First-principles data

When tetragonal Mn6AlGa (P4/mmm) is calculated with PBEsol+DMFT, the theoretical band gap is 0.00 eV.
We ran GAM on a (101)-oriented tetragonal Zr4CoAg surface (P4/mcc) (6.2 Å film) and found that its theoretical band gap is 0.00 eV.
When a (110)-oriented tetragonal TaPd surface (P4/nmm) (11.6 Å film) is calculated with r2SCAN+SOC, the theoretical band gap is 0.00 eV.
When a (100)-oriented tetragonal WRu3 surface (I4/mmm) (5.7 Å film) is calculated with HSE, the theoretical band gap is 0.00 eV.